Simulation summary

We ran r²SCAN on CuSnAlAs$_2$ [Pmmm] and found that its formation energy from the elements is 0.2 eV atom⁻¹.

When potassium orthostannate [P$\bar{1}$] ((001) biaxial strain, ε$_∥$ = -1.5%, ε$_⊥$ = 0) is calculated with MACE-MPA-0 (machine-learned potential), the strain energy per atom is 2.277 meV/atom and the ⟨σ$_∥$⟩ (tension positive) is -1.192 GPa.